Computed values

Q: What does PBEsol give for a Ge dopant on a P site (GeP) (site 2 of 2) in GaAl5P3Sb3 (Pmm2) (1 out of 6)?
A: The substitution energy is 1.58 eV.